* Ag₂Zn₃SiAs₄ [P3̄m1]: r²SCAN+rVV10 density 6.20 g cm⁻³, energy relative to competing phases 311 meV/atom, cohesive energy (E_coh) 2.72 eV/atom, density of states at the Fermi level 0.37 per eV per atom
* MgAl₂Se₄ [P4̄2m]: r²SCAN+rVV10 density 3.54 g cm⁻³, energy relative to competing phases 203 meV/atom, cohesive energy (E_coh) 3.82 eV/atom
* ScGa4 [I4/mmm], no spin: r2SCAN density 6.13 g cm⁻³, cohesive energy (E_coh) 3.46 eV/atom, density of states at the Fermi level 0.294 per eV per atom
* Zn₃O₂S [P1]: r²SCAN+rVV10 density 5.11 g cm⁻³, energy relative to competing phases 39 meV/atom, cohesive energy (E_coh) 3.70 eV/atom
* NiZrN₂ [P4/mmm]: r2SCAN density 6.86 g cm⁻³, cohesive energy (E_coh) 5.91 eV/atom, density of states at the Fermi level 0.237 per eV per atom
* CaMgGe₂O₆ [C2/c]: r2SCAN density 4.28 g cm⁻³, energy relative to competing phases -18 meV/atom, cohesive energy (E_coh) 5.32 eV/atom
* CoZn [P-6m2]: r2SCAN density 8.55 g cm⁻³, cohesive energy (E_coh) 3.06 eV/atom, density of states at the Fermi level 0.586 per eV per atom
* LiGdHfO₄ [Pnma]: r²SCAN+rVV10 density 8.08 g cm⁻³, energy relative to competing phases -1 meV/atom, cohesive energy (E_coh) 6.93 eV/atom
* Sc₂MoN₄ [R3m]: r2SCAN density 5.41 g cm⁻³, cohesive energy (E_coh) 5.95 eV/atom
* Na3Li2Fe3Zr2Ti2O15 [P321]: r2SCAN density 4.24 g cm⁻³, energy relative to competing phases 74 meV/atom, cohesive energy (E_coh) 5.67 eV/atom
* Mg2Ga2O3 [P21/m]: r2SCAN density 4.68 g cm⁻³, energy relative to competing phases 57 meV/atom, cohesive energy (E_coh) 4.67 eV/atom, density of states at the Fermi level 0.05 per eV per atom
* Hf₃Mn₂GaN [Fd3̄m]: r2SCAN density 11.14 g cm⁻³, energy relative to competing phases -4 meV/atom, cohesive energy (E_coh) 5.55 eV/atom, density of states at the Fermi level 0.46 per eV per atom